According to HSE06+D3(BJ)//r2SCAN+rVV10, Ti4 cluster on freestanding monolayer MoS2 with one in 16 top S atoms missing (lowest form found, unreacted with the surface) (remark: the same calculation in r2SCAN+rVV10 missed its lab check; rests on an intact structure that is metastable against reacting with the surface; the program warned about an electronic state; the flat form isn't level) has a per-atom atomisation energy of the adsorbed cluster into gas-phase atoms, leaving the clean slab of 3.86 eV.

According to HSE06+D3(BJ)//r2SCAN+rVV10, a 4-atom Mo cluster on Si(111), with one CH3 on each top Si atom (lowest form found, unreacted with the surface) (remark: the same calculation in r2SCAN+rVV10 missed its lab check; rests on an intact structure that is metastable against reacting with the surface) has a per-atom atomisation energy of the adsorbed cluster into gas-phase atoms, leaving the clean slab of 1.99 eV and a splitting energy into 2-atom + 2-atom adsorbed clusters of 2.08 eV.